compound  case  method  remark  result
bare (100) face of Si with tilted dimers in p(2×2) periodicity  one impact of a neutral 25 eV C atom, incident along the normal, aimed at a point 0.1 Å from the highest Si atom, on a line that passes 0.10 Å from Si at the top and 1.82 Å from Si 1.4 Å below the top, slab at 0 K, depths below the host's highest atom, negative above it  r2SCAN molecular dynamics  one trajectory, not a mean  instantaneous depth of the bombarding particle 0.4 fs into the trajectory -3.51 Å; instantaneous depth of the bombarding particle 3.6 fs into the trajectory -2.88 Å; instantaneous depth of the bombarding particle 6.6 fs into the trajectory -2.25 Å; instantaneous depth of the bombarding particle 9.6 fs into the trajectory -1.62 Å; instantaneous depth of the bombarding particle 13.2 fs into the trajectory -1.03 Å; instantaneous depth of the bombarding particle 15.1 fs into the trajectory -1.02 Å
low-cristobalite SiO₂(101) carrying 4.9 non-geminal silanols per nm², with 2.5 HF per nm² added  one impact of a neutral 25 eV Ar atom, incident along the normal, on a line that passes 1.30 Å from O 1.1 Å below the top and 0.26 Å from Si 2.1 Å below the top, slab at 0 K, depths below the host's highest atom, negative above it  r2SCAN molecular dynamics  one trajectory, not a mean  instantaneous depth of the bombarding particle 38.7 fs into the trajectory 0.37 Å; instantaneous depth of the bombarding particle 44.7 fs into the trajectory 0.69 Å; instantaneous depth of the bombarding particle 80.7 fs into the trajectory 0.22 Å; instantaneous depth of the bombarding particle 101.7 fs into the trajectory -0.31 Å; instantaneous depth of the bombarding particle 121.2 fs into the trajectory -0.85 Å; instantaneous depth of the bombarding particle 160.2 fs into the trajectory -1.94 Å